Formula	Symmetry	Functional	Remark	Mixing energy relative to Ir and Co in the Fm-3m structure [meV atom⁻¹]
IrCo3	Pm-3m	DFT (PBE)	doubtful: it includes the strain energy of another functional's geometry	69.02